formula	space group	system	method	result
Al3V2	P4/m	-	r²SCAN	C_abs/V of a small sphere in water (400–700 nm) 16 μm²/μm³; C_abs/V of a small sphere in water (700–1350 nm) 5.6 μm²/μm³
BGe2Hf6	P-62m	-	r²SCAN	closest Hf–B contact distance 2.49 Å; closest Hf–Ge contact distance 2.84 Å
LaP2Pd2Sr	P6_3/mmc	-	r²SCAN	unscreened Drude ħω_p 3.72 eV; minimum Drude plasma frequency over polarization directions 0.49 eV; lowest plasmon excitation energy 13.70 eV; absorptance averaged over the solar spectrum in the opaque limit 55 %; daylight transmission at 10 nm thickness 37 %; width of the hyperbolic region 0.37 eV
BiBr2GdO2	P4mm	-	r²SCAN+rVV10 shifted to the HSE06 gap	threshold energy for direct absorption of 1 per micrometer 3.83 eV; computed absorption onset energy minus bandgap 0.50 eV; threshold energy for direct absorption of 10 per micrometer 4.54 eV; optical absorption coefficient for vertical transitions at a wavelength of 589 nm 0.00 per μm; photovoltaic efficiency limit of a 0.5 μm film from direct optical transitions 0.3 %
C20H44Li2N4	P-1	-	r²SCAN+rVV10	elastic constant C45 -0.5 GPa; elastic constant C46 -0.7 GPa; elastic constant C56 2.3 GPa
Bi3PS3	P21/m	-	r²SCAN+rVV10	6s orbital population per Bi atom (occupied states) 1.9; bismuth 6s band centre (filled states only, valence band top at zero) -10.37 eV; 6p orbital population per Bi atom (occupied states) 2.3; 3p orbital population per P atom (occupied states) 3.8; phosphorus 3p band centre (filled states only, valence band top at zero) -2.44 eV; 3p orbital population per S atom (occupied states) 4.6
CaGaScZn	F-43m	-	r²SCAN	plasma frequency ωp 4.15 eV; vF,rms 5.53 ×10⁵ m/s; ρλ 17.0 ×10⁻¹⁶ Ω m²
BaLa2S4	Cmcm	-	r²SCAN+rVV10	5p orbital population per Ba atom (occupied states) 6.0; barium 5p band centre (filled states only, valence band top at zero) -11.66 eV; 5d orbital population per La atom (occupied states) 1.7; 4f orbital population per La atom (occupied states) 0.2; lanthanum 4f band centre (filled states only, valence band top at zero) -0.81 eV; 3p orbital population per S atom (occupied states) 4.9
O20Ru4Sr10Ti	I4/mmm	99Ru Mössbauer effect	r²SCAN	average isomer shift relative to Ru metal -0.27 mm/s
LaO20Zr9	P1	-	r²SCAN	elastic constant C24 31.1 GPa; elastic constant C25 -1.1 GPa; elastic constant C26 -23.6 GPa; elastic constant C34 -19.0 GPa; elastic constant C35 43.4 GPa; elastic constant C36 -11.6 GPa
Ca3CoSr	P2_1/m	-	r²SCAN	ΔHf 0.10 eV/atom
InSe2Ti	R-3m	-	r²SCAN	In 5s PDOS at EF (states/eV/In atom) 0.12; In 5p PDOS at EF (states/eV/In atom) 0.49; Ti 3d PDOS at EF (states/eV/Ti atom) 1.36; Se 4p PDOS at EF (states/eV/Se atom) 0.099
ordered EuCo2Ge0.5Si1.5	P4mm	-	r²SCAN	net magnetization 0.01 μB per atom
In3Mg3Sn2	Pmmm	-	r²SCAN	reflectivity (450 nm) 82 %; reflectivity (550 nm) 85 %; reflectivity (633 nm) 84 %; reflectivity (650 nm) 84 %
RhRuV2	C2/m	-	r²SCAN	volume 13.5 Å3/atom
IrRuSnZn	F-43m	-	r²SCAN	C_abs/V of a small sphere in water (400–700 nm) 16 μm²/μm³; C_abs/V of a small sphere in water (700–1350 nm) 10 μm²/μm³
InMg2N4Sb	Pmn2_1	-	r²SCAN shifted to the HSE06 gap	computed absorption onset energy minus bandgap 0.05 eV; threshold energy for direct absorption of 10 per micrometer 3.23 eV; optical absorption coefficient for vertical transitions at a wavelength of 589 nm 0.00 per μm; photovoltaic efficiency limit of a 0.5 μm film from direct optical transitions 16.3 %
C15H13N3	P-1	-	r²SCAN+rVV10	ρ_calc 1.35 g/cm^3
Au4Cu3Mg	Pmma	-	r²SCAN	C_abs/V of a small sphere in water (400–700 nm) 26 μm²/μm³; C_abs/V of a small sphere in water (700–1350 nm) 1.5 μm²/μm³
ordered Hf0.5Zr0.5PS	Imm2	-	r²SCAN	Bader partial charge averaged over Hf sites 2.04 e; Bader partial charge averaged over Zr sites 1.97 e; Bader partial charge averaged over P sites -0.89 e; Bader partial charge averaged over S sites -1.11 e
BHf3Sn	Cmcm	-	r²SCAN	lightness (L*) 74; CIELAB a* (+ red, − green) 1; CIELAB yellow-blue coordinate b* 3; C* (CIELAB color) 3
TaCrPt14	P4/mmm	-	r²SCAN	computed SOC-corrected band gap 0.00 eV
CeBrCl3	C2/m	-	HSE06	computed smallest valence-to-conduction band separation at the same k-point 1.79 eV; computed SOC-corrected band gap 1.58 eV; computed minimum vertical band gap in the presence of SOC 1.60 eV
AgAuF6Pd	P4_2nm	-	r²SCAN	ρ_calc 6.44 g/cm^3
Co3Mn(PO4)4	Pm	-	r²SCAN+U shifted to the HSE06 gap	computed absorption onset energy minus bandgap 0.13 eV; threshold energy for direct absorption of 10 per micrometer 2.74 eV; optical absorption coefficient for vertical transitions at a wavelength of 589 nm 0.00 per μm; photovoltaic efficiency limit of a 0.5 μm film from direct optical transitions 14.0 %
Ga2NOSc6	Fm-3m	-	r²SCAN	reflectivity (450 nm) 53 %; reflectivity (550 nm) 47 %; reflectivity (633 nm) 58 %; reflectivity (650 nm) 59 %
AlHfRu	P-62m	99Ru Mössbauer effect	r²SCAN	average isomer shift relative to Ru metal -0.01 mm/s
ScNiPt4Ga2	P4/mmm	-	r²SCAN	elastic constant C11 253 GPa; elastic constant C12 173 GPa; elastic constant C13 161 GPa; elastic constant C33 275 GPa; elastic constant C44 63.7 GPa; elastic constant C66 104 GPa
Ag15Cl3P4S16	I-43d	-	r²SCAN	ΔHf -0.33 eV/atom
FeMg2O6Ta	P2_1/m	-	r²SCAN+U	volume 10.4 Å3/atom
Ru(Se2O5)(SeO4)	Cc	-	r²SCAN	incompressibility 37 GPa
Pd15Sn4Te	P4/mmm	-	r²SCAN	imaginary dielectric function ε2 (interband only) at 3 eV 11; imaginary dielectric function ε2 (interband only) at 5 eV 6.0